{"compound": "CsAgUSe3", "space_group": "Cmcm", "method": "r2SCAN+rVV10", "crystallographic density Dx [g/cm³]": 6.59, "energy above the convex hull of competing phases [meV atom⁻¹]": -47, "cohesion energy [eV atom⁻¹]": 4.32}
{"compound": "NdTaO4", "space_group": "P21/c", "method": "r2SCAN", "crystallographic density Dx [g/cm³]": 7.82, "energy above the convex hull of competing phases [meV atom⁻¹]": 127}
{"compound": "Fe2Sb", "space_group": "P-3m1", "method": "r2SCAN", "crystallographic density Dx [g/cm³]": 8.15, "energy above the convex hull of competing phases [meV atom⁻¹]": 87, "cohesion energy [eV atom⁻¹]": 3.87, "density of states at the Fermi energy [per eV per atom]": 0.40}
{"compound": "BaLa3Ga4", "space_group": "Pmmn", "method": "r2SCAN+rVV10", "crystallographic density Dx [g/cm³]": 5.71, "energy above the convex hull of competing phases [meV atom⁻¹]": 26, "cohesion energy [eV atom⁻¹]": 4.01, "density of states at the Fermi energy [per eV per atom]": 0.56}
{"compound": "BaCaH4", "space_group": "Pnma", "method": "r2SCAN", "crystallographic density Dx [g/cm³]": 3.40, "energy above the convex hull of competing phases [meV atom⁻¹]": 81, "cohesion energy [eV atom⁻¹]": 2.82}
{"compound": "KW5ReAsTe7", "space_group": "P1", "method": "r2SCAN", "crystallographic density Dx [g/cm³]": 9.07, "energy above the convex hull of competing phases [meV atom⁻¹]": 115, "cohesion energy [eV atom⁻¹]": 4.61, "density of states at the Fermi energy [per eV per atom]": 0.35}
{"compound": "tetragonal SrTiO3", "experimental value": "SrTiO3 (perovskite, Pm-3m): density = 5.12 g/cm³ (from unit-cell volume)", "method": "r2SCAN", "crystallographic density Dx [g/cm³]": 5.11, "energy above the convex hull of competing phases [meV atom⁻¹]": -47, "cohesion energy [eV atom⁻¹]": 6.45}
{"compound": "Pb2ThO4", "space_group": "P4/nmm", "method": "r2SCAN+U", "crystallographic density Dx [g/cm³]": 9.16, "energy above the convex hull of competing phases [meV atom⁻¹]": 17}